Within rev-vdW-DF2, a freestanding sheet of ordered AlTe0.5Se0.5 (remark: doubtful) is found to have an electron affinity of 3.97 eV.